## La2Mn3O14Sb3 (space group C2/m, no. 12), Sb-121 Moessbauer spectrometry
r²SCAN results
average Mössbauer isomer shift (IS) referenced to InSb: 7.98 mm/s

## ThPd2Ge2 (space group I4/mmm)
r²SCAN results
average Bader volume of Th: 22.6 Å³
average Bader volume of Pd: 18.6 Å³
average Bader volume of Ge: 17.4 Å³

## La3PdRh (space group P-1, no. 2)
r²SCAN results
electronic density of states at the Fermi level N(EF): 0.89 per eV per atom

## AuLaO3 (space group P21/m, no. 11)
HSE results
theoretical minimum direct energy gap: 3.49 eV
theoretical band gap including spin-orbit coupling: 3.36 eV
theoretical lowest direct bandgap including spin-orbit interaction: 3.52 eV

## RhZn2 (space group Cmcm, no. 63)
r²SCAN results
C11: 213 GPa
C12: 131 GPa
C13: 132 GPa
C22: 238 GPa
C23: 98.6 GPa
C33: 288 GPa

## Ca3In3RhSn2 (space group P-62m, no. 189)
r²SCAN results
imaginary dielectric function ε2 (interband only) at 3 eV: 13
imaginary dielectric function ε2 (interband only) at 5 eV: 5.4

## AgAu2Pt (space group Cmmm, no. 65)
r²SCAN results
energy width ΔE of the hyperbolic window: 0.00 eV
avg. Im ε_inter for λ from 800 to 2500 nm: 27

## Mn2Ni3P (space group R-3m)
r²SCAN results
wavelength of the dip in reflectivity: 670 nm
R_min at the reflectivity dip: 54 %

## Bi2InNiO6 (space group Pc, no. 7)
r²SCAN+U results
largest spin magnetic moment in an atom-centered sphere: 1.69 μ_B
average spin splitting within 1 eV below the valence band maximum: 0.039 eV
mean spin-splitting energy over the first 1 eV of the unoccupied bands: 0.021 eV

## Ti4GaAl5 (space group P4/m)
r²SCAN results
Ti 3d PDOS per atom integrated over occupied states: 3.0
occupied Ti 3d band centre relative to EF: -1.47 eV
Ga 4s PDOS per atom integrated over occupied states: 1.1
occupied Ga 4s band centre relative to EF: -6.56 eV
Ga 4p PDOS per atom integrated over occupied states: 2.2
occupied Ga 4p band centre relative to EF: -3.75 eV

## IrLiO6Pr2 (space group P21/c, no. 14)
HSE results
remark: 4f levels left out
theoretical band gap Eg: 1.6 eV

## KTaCl2F4 (space group P42/mcm)
r²SCAN shifted to the HSE06 gap results
long-wavelength refractive index: 1.59
ion-clamped dielectric constant: 2.54
index of refraction n for 589 nm light: 1.62
optical anisotropy Δn in the long-wavelength limit: 0.079
optical birefringence at 589 nm: 0.089
νd: 38